{"formula": "Lu2C3N6", "sg": "R-3c", "case": "-0.8% uniaxial strain along [1-100]", "xc": "RS-DDH", "calculated E_gap [eV]": 6.31}
{"formula": "strontium peroxide (SrO2)", "sg": "Cmcm", "case": "biaxially strained by -1% in the (001) plane", "xc": "HSE06 hybrid DFT", "calculated E_gap [eV]": 4.45}
{"formula": "AlIr2ZrY", "sg": "I-4m2", "case": "+2.4% [001] uniaxial strain, lateral dimensions fixed", "xc": "HSEsol+SOC", "calculated E_gap [eV]": 0.00}
{"formula": "Sc4C2SbTe", "sg": "P-6m2", "xc": "HSE06 hybrid DFT", "calculated E_gap [eV]": 0.00}
{"formula": "ZrInF5", "sg": "Imm2", "xc": "HSE06 hybrid DFT", "calculated E_gap [eV]": 4.45}
{"formula": "Cu2SrO2", "sg": "I41/amd", "xc": "HSE06 hybrid DFT", "calculated E_gap [eV]": 3.23, "experiment": "band gap 3.3 eV (tetragonal, direct)"}
{"formula": "B2NP", "sg": "Pmn21", "case": "+1.8% [100]/[010] shear strain", "xc": "DFT (PBEsol)", "remark": "doubtful: the gap is so narrow that the bands may be crossed or inverted", "calculated E_gap [eV]": 0.12}
{"formula": "niobium monosulfide (NbS)", "sg": "P-6m2", "case": "+2% biaxial strain parallel to (10-10), zero out-of-plane strain", "xc": "MS-B86bl", "calculated E_gap [eV]": 0.00}